Simulation summary

- CdZnS2 (Cm): r2SCAN meta-GGA volume 22.3 Å³ per atom
- ordered AuGaS₁.₅Se₀.₅ (R3m, rhombohedral): HSE06+D3(BJ) calculated band gap 0.00 eV
- TiVGe (Ima2, orthorhombic): DFT (PBEsol) lowest optical phonon at the zone centre (negative if imaginary) 126.6 cm⁻¹, electron-phonon coupling constant λ 0.340, electrons' mean free path at 300 K 3.537 nm
- MoAs₂ (C2/m, monoclinic), 20 GPa: vdW-DF2 density of states within about 0.2 eV of the Fermi level 0.294 states/eV per atom